| Crystal | Symmetry | System | Theory | ΔE vs. the undeformed cell [meV per atom] | Tension-positive uniaxial stress [GPa] |
|---|---|---|---|---|---|
| trigonal SrBeSbH | P3m1 | +1.5% strain applied along the [0001] axis | r²SCAN+rVV10 | 0.972 | 1.143 |
| monoclinic NaAuBaTeSe | P2 | uniaxially strained by -2.4% along [010], zero transverse strain | MACE-MPA-0 (machine-learned potential) | 2.264 | -0.917 |